Calculated properties

SrBe4O5 in No. 5 by r²SCAN → bulk modulus 153 GPa
InS in Pnnm by r²SCAN → bulk modulus 27 GPa
HgGa4As4Se in No. 160 by r²SCAN+rVV10 → bulk modulus 70 GPa
Ta4C3N in No. 221 by r²SCAN → bulk modulus 344 GPa
lithium hexafluoroaurate in No. 148 by r²SCAN+rVV10 → bulk modulus 33 GPa
RhO2 in Pnma by r²SCAN+rVV10 → bulk modulus 135 GPa
CsW2ReTe3 in No. 11 by r²SCAN+rVV10 → bulk modulus 32 GPa
Li5AlF8 in No. 26 by r²SCAN → bulk modulus 57 GPa
CrTi4N5 in No. 139 by r²SCAN → bulk modulus 288 GPa
NaBC in No. 187 by r²SCAN → bulk modulus 143 GPa
BiTa3Nb15Sb10Te31 in No. 156 by r²SCAN+rVV10 → bulk modulus 102 GPa
Na3VSe4 in No. 14 by r²SCAN+rVV10 → bulk modulus 24 GPa
CaGaAlO4 in No. 74 by r²SCAN → bulk modulus 171 GPa
V2Tc2CoSi in P-3m1 by r²SCAN → bulk modulus 250 GPa
Sr3Pt2Sb2IF in No. 160 by r²SCAN+rVV10 → bulk modulus 54 GPa
K2ZnZrSe3S in No. 6 by r²SCAN+rVV10 → bulk modulus 42 GPa
AuInTe2 in No. 115 by r²SCAN → bulk modulus 48 GPa
Be4TaN4 in No. 194 by r²SCAN → bulk modulus 237 GPa
Ba3Rh4Zn4 in No. 217 by r²SCAN → bulk modulus 72 GPa
Hg3BeS4 in No. 121 by r²SCAN → bulk modulus 67 GPa
MoO2Cl2 in Fmm2 by r²SCAN+rVV10 → bulk modulus 25 GPa
NiTi9O15 in No. 2 by r²SCAN → bulk modulus 225 GPa
BeIn2SiO6 in No. 5 by r²SCAN → bulk modulus 167 GPa
KPaHf2N4 in No. 160 by r²SCAN → bulk modulus 147 GPa
Sr5O4 in No. 129 by r²SCAN+rVV10 → bulk modulus 61 GPa
TaWCN in Pmm2 by r²SCAN → bulk modulus 380 GPa
LiTl3Ag2Mg2Hg2S10 in No. 21 by r²SCAN → bulk modulus 51 GPa
Ca3Ag3Zn8 in No. 71 by r²SCAN → bulk modulus 65 GPa
Ga2SeS in P-3m1 by r²SCAN+rVV10 → bulk modulus 34 GPa
SrYNiGa3 in No. 119 by r²SCAN → bulk modulus 51 GPa
Sc5SiTe5 in No. 12 by r²SCAN+rVV10 → bulk modulus 60 GPa
Sr21Eu2O24 in No. 10 by r²SCAN → bulk modulus 92 GPa